Computed values

Ti(NMe2)4 adsorbed on Si(100)-(2×1), with one H on each dimer atom (molecular adsorption, coverage 0.85 nm⁻²) was studied in ωB97M-V//r²SCAN+rVV10 (remark: not checked against measurements), where its adsorption energy (negative if bound) equals -0.76 eV.